Simulation summary

| crystal | space group | case | functional | remark | result |
|---|---|---|---|---|---|
| body-centered cubic Ag | - | - | DFT-PBE | - | density of electronic states g(E) within roughly 0.2 eV on either side of the Fermi level 0.289 states/eV per atom; mean Fermi speed 13.62 10⁵ m/s; elastic stiffness coefficient c11 83.95 GPa; elastic stiffness coefficient c12 92.80 GPa; elastic stiffness coefficient c44 52.85 GPa |
| Rb2WTlF6 | No. 225 | - | rev-vdW-DF2 | - | density of electronic states g(E) within roughly 0.2 eV on either side of the Fermi level 1.594 states/eV per atom |
| VSe2 | - | two-dimensional crystal | DFT-PBEsol | doubtful | density of electronic states g(E) within roughly 0.2 eV on either side of the Fermi level 0.731 states/eV per atom; spin polarization around the Fermi energy -11.13 %; max. atomic spin moment ms 0.254 μB |
| TiCoNiSi3 | No. 160 | +2% biaxial strain parallel to (0001), zero out-of-plane strain | revTPSS | - | density of electronic states g(E) within roughly 0.2 eV on either side of the Fermi level 0.465 states/eV per atom |
| PdNiSi2 | No. 11 | biaxially strained by +4.5% in the (001) plane | DFT-PBE | - | density of electronic states g(E) within roughly 0.2 eV on either side of the Fermi level 0.305 states/eV per atom; strain energy per atom 33.70 meV per atom; average in-plane stress (tensile positive) 7.739 GPa |
| CsTiICl2 | No. 123 | - | DFT-PBE | - | density of electronic states g(E) within roughly 0.2 eV on either side of the Fermi level 0.720 states/eV per atom; spin polarization around the Fermi energy 100 %; max. atomic spin moment ms 1.471 μB |
| Mn2PtNi5 | No. 123 | - | DFT (LDA) | - | density of electronic states g(E) within roughly 0.2 eV on either side of the Fermi level 1.212 states/eV per atom; spin polarization around the Fermi energy 14.24 %; max. atomic spin moment ms 3.154 μB |
| NbPBr | No. 156 | - | LDA (VWN) | - | density of electronic states g(E) within roughly 0.2 eV on either side of the Fermi level 0.896 states/eV per atom; mean Fermi speed 2.954 10⁵ m/s |